Computed values

lithiotantite (Ta3LiO8)
functional: the study of doping limits (r²SCAN, against HSE06's band edges)
n-type doping limit (E_CBM − EF): 0.21 eV
EF − EV at the p-type doping limit: 2.23 eV

Sr24VW7O48 (P-1)
functional: r²SCANh
calculated density: 6.19 g/cm^3
decomposition energy (negative if stable): 27 meV per atom

GaRh3Mg2 (100) (Cmmm, #65)
functional: r2SCAN
work function: 4.44 eV

BeCu2SiTe4 (102) (I-42m, #121)
functional: r²SCAN+rVV10
surface energy: 0.54 J/m2

Ca5Ga2As6 (Pbam), interstitial H
functional: r²SCAN+rVV10, against HSE06's band edges
formation energy of H_i⁺ at the VBM: 1.21 eV

Zr5BN4 (I4/m, #87)
functional: r2SCAN
elongation of the equilibrium morphology: 1.02
flatness of the equilibrium crystal habit: 1
Wulff-averaged surface energy: 1.619 J/m2
nanoparticle formation energy (size 5 nm): -1.534 eV atom⁻¹
Wulff shape sphericity Ψ: 0.82

IrTi3Sr4O12 (P4/m, #83)
functional: HSE06
largest local moment: 0.45 μB
net magnetization: 0.00 T
energetic preference for ferromagnetism over the lowest-lying alternative ordering: -61 meV per magnetic atom

Ga3IrSr (110) (Cmcm, #63)
functional: the study of adsorption in BEEF-vdW (on RPBE's structures)
standard deviation of the hydrogen adsorption energy over the BEEF-vdW ensemble: 0.12 eV
standard deviation of the sulfur adsorption energy over the BEEF-vdW ensemble: 0.12 eV
BEEF-vdW error estimate for the adsorption energy of hydrogen relative to that of sulfur: 0.15 eV

Tl2Au3K3 (Cmcm, #63)
functional: r2SCAN
calculated density: 7.67 g/cm^3
decomposition energy (negative if stable): 11 meV per atom
cohesive energy (E_coh): 2.41 eV atom⁻¹
density of states at the Fermi energy: 0.38 per eV per atom

In2Sr4N (I41/amd, #141)
functional: r²SCAN+rVV10
calculated density: 4.76 g/cm^3
decomposition energy (negative if stable): -26 meV per atom
cohesive energy (E_coh): 3.22 eV atom⁻¹
density of states at the Fermi energy: 0.43 per eV per atom
experimental value: density 4.69 g/cm³ (tetragonal, calculated from X-ray cell)

Al4FeMn3 (P4/mmm, #123)
functional: r2SCAN
cell volume per atom: 13.6 Å3/atom

rutile hafnium oxide
functional: r2SCAN
calculated electronic band gap: 4.53 eV
experimental value: HfO2 (phase not stated): band gap 5.8 eV (approximate value)

wurtz-kesterite ZnAg2SiS4 (10-2)
functional: r2SCAN
surface energy: 0.44 J/m2

AgZn2AlTe4 (I-42m)
functional: r²SCAN+rVV10
cell volume per atom: 29.2 Å3/atom

Cd3BO7P (Pna21, #33)
functional: DD-r²SCANH with spin-orbit coupling
calculated electronic band gap: 5.47 eV

Zr7LaSr8O24 (P-1, #2)
functional: r²SCAN0
remark: the magnetic order is undecided
magnetic moment per atom: 0.03 μB/atom